r²SCAN predicts that Sr2AgO3 in Immm has a plasma frequency of 2.72 eV, a rms Fermi velocity of 6.57 ×10⁵ m/s, a resistivity times mean free path of 43.6 ×10⁻¹⁶ Ω m², a lowest plasma frequency of 0.15 eV, a highest plasma frequency of 4.69 eV and a resistivity times mean free path along best axis of 14.6 ×10⁻¹⁶ Ω m².
r²SCAN predicts that CoPt3 in Pmm2 has a plasma frequency of 5.71 eV, a rms Fermi velocity of 4.10 ×10⁵ m/s, a resistivity times mean free path of 7.41 ×10⁻¹⁶ Ω m², a lowest plasma frequency of 4.87 eV, a highest plasma frequency of 6.79 eV and a resistivity times mean free path along best axis of 5.41 ×10⁻¹⁶ Ω m².
r²SCAN gives Y2Ti2Si2C in I4/mmm a plasma frequency of 2.13 eV, a rms Fermi velocity of 2.62 ×10⁵ m/s, a resistivity times mean free path of 34.1 ×10⁻¹⁶ Ω m², a lowest plasma frequency of 2.08 eV, a highest plasma frequency of 2.22 eV and a resistivity times mean free path along best axis of 32.7 ×10⁻¹⁶ Ω m².
r²SCAN predicts that LaNi2Sn in Pnma has a plasma frequency of 2.11 eV, a rms Fermi velocity of 2.88 ×10⁵ m/s, a resistivity times mean free path of 34.1 ×10⁻¹⁶ Ω m², a lowest plasma frequency of 1.70 eV, a highest plasma frequency of 2.70 eV and a resistivity times mean free path along best axis of 20.7 ×10⁻¹⁶ Ω m².
r²SCAN gives Sc6Ir2In in Immm a plasma frequency of 1.58 eV, a rms Fermi velocity of 1.42 ×10⁵ m/s, a resistivity times mean free path of 32.7 ×10⁻¹⁶ Ω m², a lowest plasma frequency of 1.16 eV, a highest plasma frequency of 1.81 eV and a resistivity times mean free path along best axis of 26.0 ×10⁻¹⁶ Ω m².
r²SCAN predicts that ScMg5Ga6 in Immm has a plasma frequency of 6.24 eV, a rms Fermi velocity of 9.01 ×10⁵ m/s, a resistivity times mean free path of 11.9 ×10⁻¹⁶ Ω m², a lowest plasma frequency of 6.04 eV, a highest plasma frequency of 6.40 eV and a resistivity times mean free path along best axis of 11.7 ×10⁻¹⁶ Ω m².
r²SCAN gives Ca2ZrTaN4 in P2/m a plasma frequency of 4.40 eV, a rms Fermi velocity of 6.94 ×10⁵ m/s, a resistivity times mean free path of 18.0 ×10⁻¹⁶ Ω m², a lowest plasma frequency of 4.08 eV, a highest plasma frequency of 4.72 eV and a resistivity times mean free path along best axis of 16.2 ×10⁻¹⁶ Ω m².
r²SCAN gives Sc6Ni5Pt in Cmmm a plasma frequency of 5.85 eV, a rms Fermi velocity of 5.72 ×10⁵ m/s, a resistivity times mean free path of 8.38 ×10⁻¹⁶ Ω m², a lowest plasma frequency of 5.78 eV, a highest plasma frequency of 5.91 eV and a resistivity times mean free path along best axis of 8.26 ×10⁻¹⁶ Ω m².